Task: estimate the r2SCAN result for thorium cobalt antimonide (Th3Co3Sb4) (I-43d, cubic).
Answer: ε″ (interband, 3 eV) 18 and ε″ (interband, 5 eV) 13

Task: estimate the r2SCAN result for copper gold silicide (Cu3Au2Si) (Cm, monoclinic).
Answer: density of electronic states at ε_F 0.28 per eV per atom

Q: What does r2SCAN give for calcium nickel phosphide (Ca2Ni6P3) (P-62m, hexagonal)?
A: The density of electronic states at ε_F is 0.40 per eV per atom.

Task: estimate the r2SCAN result for LaPd6Au intermetallic (P4/mmm, tetragonal).
Answer: plasma frequency ω_p 4.20 eV, square root of the mean-square Fermi velocity 4.33 ×10⁵ m/s, ρλ 14.7 ×10⁻¹⁶ Ω m², ω_p,min 3.01 eV, maximum plasma frequency 4.68 eV and ρλ along the most favorable axis 12.1 ×10⁻¹⁶ Ω m²

Q: What does r2SCAN give for Zr3NiRh2 intermetallic (Cmmm, orthorhombic)?
A: The density of electronic states at ε_F is 0.97 per eV per atom.

Q: What does r2SCAN give for molybdenum palladium nitride (Mo3PdN) (Pm-3m, cubic)?
A: The unscreened Drude plasma energy is 5.73 eV, the energy of the lowest plasmon mode is 11.79 eV, the quasi-static Q_LSPR (−ε_1/ε_2) at 633 nm is 0.03, the solar absorptance of an opaque sample is 33 %, the visible light transmittance of a 10 nm film is 15 % and the average interband ε₂ between 800 and 2500 nm is 49.

Q: What does r2SCAN+rVV10 give for Rb6MnTe4 (P63mc)?
A: The size of the spin moment per manganese atom with spin-orbit interaction included is 4.42 Bohr magnetons.

Q: What does r2SCAN give for NaHF2 (R-3m, rhombohedral)?
A: The electric field gradient V_zz at Na is 0.48 ×10²¹ V/m², the Na-site field-gradient asymmetry parameter is 0.00, the size of the Na NMR quadrupolar coupling C_Q is 1.21 MHz, the highest zero-field quadrupole resonance frequency of the Na nuclei is 0.605 MHz, the electric field gradient V_zz at H is 0.85 ×10²¹ V/m² and the H-site field-gradient asymmetry parameter is 0.00.